With LDA, we obtain for AuPbBi (space group P3m1) a density of states N(E) averaged over approximately E_F ± 0.2 eV of 0.501 states/eV per atom and a ⟨v_F⟩ of 10.23 10⁵ m/s.

Calculations on ZnSc2Au (space group Fm-3m) with LDA yield a density of states N(E) averaged over approximately E_F ± 0.2 eV of 0.785 states/eV per atom and a ⟨v_F⟩ of 3.695 10⁵ m/s.

With PBEsol, we obtain for orthorhombic PtSi (space group Pnma) (+2.25% shear strain between [010] and [100]) a density of states N(E) averaged over approximately E_F ± 0.2 eV of 0.236 states/eV per atom, a ΔE vs. the undeformed cell of 1.433 meV per atom and a shear stress component of 1.345 GPa.

With MS1, we obtain for TiCo2Si (space group #225) a density of states N(E) averaged over approximately E_F ± 0.2 eV of 0.216 states/eV per atom, a ⟨v_F⟩ of 4.399 10⁵ m/s, a spin polarization near the Fermi level of 100 % and a largest local magnetic moment (spin contribution) of 1.134 Bohr magnetons.

With PBEsol, we obtain for SrPtZn2 (space group R-3m) (on the lattice of SrPtAl2) a density of states N(E) averaged over approximately E_F ± 0.2 eV of 0.469 states/eV per atom, a ⟨v_F⟩ of 5.927 10⁵ m/s, a ħω_p (directional average) of 5.181 eV, a ħω_p,ab of 6.141 eV, an unscreened plasma frequency along c of 2.260 eV and a bulk resistivity × MFP, directional mean of 14.44 10⁻¹⁶ Ω m².

With HISS, we obtain for ordered Ba0.5Sr0.25Ca0.25 (space group #99) a density of states N(E) averaged over approximately E_F ± 0.2 eV of 0.831 states/eV per atom and a ⟨v_F⟩ of 2.382 10⁵ m/s.

Calculations on LaNi2In2B (space group #123) with vdW-DF-cx yield a density of states N(E) averaged over approximately E_F ± 0.2 eV of 0.654 states/eV per atom.

Calculations on Ba2N2H (space group #15) with AM05 yield a density of states N(E) averaged over approximately E_F ± 0.2 eV of 0.409 states/eV per atom.

With vdW-DF3-opt2, we obtain for Y3Sc3AuSi2 (space group P-62m) a density of states N(E) averaged over approximately E_F ± 0.2 eV of 1.657 states/eV per atom.

Calculations on In3AlAs2Bi2 (space group #156) (constrained to the In3AlAs2Sb2 lattice) with mTASK yield a density of states N(E) averaged over approximately E_F ± 0.2 eV of 0.032 states/eV per atom.

With PBEsol+SOC, we obtain for BaSrZnAl (space group #160) a density of states N(E) averaged over approximately E_F ± 0.2 eV of 1.117 states/eV per atom and a ⟨v_F⟩ of 2.335 10⁵ m/s.

With HISS, we obtain for VAl (space group #65) a density of states N(E) averaged over approximately E_F ± 0.2 eV of 0.318 states/eV per atom and a ⟨v_F⟩ of 5.336 10⁵ m/s.

Calculations on B2 CoFe (space group #221) (ε_biax = -2.4% in the (110) plane) with HSE06 yield a density of states N(E) averaged over approximately E_F ± 0.2 eV of 0.135 states/eV per atom, a spin polarization near the Fermi level of 63.59 %, a largest local magnetic moment (spin contribution) of 3.315 Bohr magnetons, a ΔE vs. the undeformed cell of 17.12 meV per atom and a half-trace of the in-plane stress tensor (compression negative) of -10.53 GPa. In experiments on unstrained CoFe (ordered CsCl type, Pm-3m), the ordered moment is 3.05 μB (for Fe, approximate).

Calculations on MgYPdAg (space group #160) (constrained to the MgLaPdAg lattice) with r²SCAN+D3(BJ) yield a density of states N(E) averaged over approximately E_F ± 0.2 eV of 0.591 states/eV per atom and a ⟨v_F⟩ of 5.594 10⁵ m/s.

With LDA, we obtain for ZrTa2C (space group #65) (+2% biaxial strain in (001), no Poisson relaxation) a density of states N(E) averaged over approximately E_F ± 0.2 eV of 0.598 states/eV per atom and a ⟨v_F⟩ of 3.260 10⁵ m/s.

With HSE06, we obtain for Sc4AgAl3 (space group #47) a density of states N(E) averaged over approximately E_F ± 0.2 eV of 0.468 states/eV per atom.

Calculations on Y3AgAl3Si2 (space group P-62m) with HSEsol (remark: doubtful) yield a density of states N(E) averaged over approximately E_F ± 0.2 eV of 0.406 states/eV per atom.

Calculations on ZrTi2Se6 (space group P-3m1) (-3.6% uniaxial strain along [1-100]) with LDA yield a density of states N(E) averaged over approximately E_F ± 0.2 eV of 0.290 states/eV per atom, a ΔE vs. the undeformed cell of 10.09 meV per atom and a uniaxial tensile stress (negative in compression) of -4.149 GPa.

Calculations on CaIrN (space group #131) with LDA yield a density of states N(E) averaged over approximately E_F ± 0.2 eV of 0.348 states/eV per atom.

With HSE06, we obtain for TiAl (space group Cm) a density of states N(E) averaged over approximately E_F ± 0.2 eV of 0.336 states/eV per atom.

Calculations on B2 VRu (space group #221) (ε_biax = +3% in the (110) plane) with rev-vdW-DF2 yield a density of states N(E) averaged over approximately E_F ± 0.2 eV of 1.839 states/eV per atom, a ⟨v_F⟩ of 2.743 10⁵ m/s, a ΔE vs. the undeformed cell of 26.00 meV per atom and a half-trace of the in-plane stress tensor (compression negative) of 9.643 GPa.

Calculations on Ir2Au (space group Fd-3m) (on the lattice of Ni2Au) with PBEsol+SOC yield a density of states N(E) averaged over approximately E_F ± 0.2 eV of 1.017 states/eV per atom.

Calculations on Nb3Ru4Mo (space group #123) with HSE06 yield a density of states N(E) averaged over approximately E_F ± 0.2 eV of 0.915 states/eV per atom.

With r²SCAN, we obtain for PdPt7Ge2 (space group #8) (remark: doubtful) a density of states N(E) averaged over approximately E_F ± 0.2 eV of 0.538 states/eV per atom.

Calculations on V2Al3 (space group C2/m) (-2% uniaxial strain along [001]) with r²SCAN yield a density of states N(E) averaged over approximately E_F ± 0.2 eV of 0.351 states/eV per atom, a ΔE vs. the undeformed cell of 3.127 meV per atom and a uniaxial tensile stress (negative in compression) of -3.419 GPa.

With r²SCAN+rVV10, we obtain for TiNbMoZn (space group #99) a density of states N(E) averaged over approximately E_F ± 0.2 eV of 0.817 states/eV per atom and a ⟨v_F⟩ of 2.926 10⁵ m/s.

Calculations on ZrTaGa (space group #74) with WC yield a density of states N(E) averaged over approximately E_F ± 0.2 eV of 0.788 states/eV per atom.

With rMS-RPBEl, we obtain for NbSe (space group #194) a density of states N(E) averaged over approximately E_F ± 0.2 eV of 0.732 states/eV per atom and a ⟨v_F⟩ of 5.080 10⁵ m/s.

Calculations on LaOsSi3 (space group #107) (-3% biaxial strain in (001), no Poisson relaxation) with HSE06 yield a density of states N(E) averaged over approximately E_F ± 0.2 eV of 0.295 states/eV per atom, a ΔE vs. the undeformed cell of 32.05 meV per atom and a half-trace of the in-plane stress tensor (compression negative) of -10.18 GPa.

Calculations on HfNbC (space group #31) with r²SCAN yield a density of states N(E) averaged over approximately E_F ± 0.2 eV of 0.357 states/eV per atom, a ħω_p (directional average) of 3.684 eV and a bulk resistivity × MFP, directional mean of 17.26 10⁻¹⁶ Ω m².

Calculations on TiPd4 (space group #87) (constrained to the TiCu4 lattice) with HSEsol yield a density of states N(E) averaged over approximately E_F ± 0.2 eV of 0.611 states/eV per atom.

Calculations on CuAgBi (space group #186) with vdW-DF3-opt2 yield a density of states N(E) averaged over approximately E_F ± 0.2 eV of 0.419 states/eV per atom.